With HISS, we obtain for Ba2AuIn3Al4 intermetallic (P-4m2, #115) a DOS within ~0.4 eV of E_F of 0.262 states/eV per atom.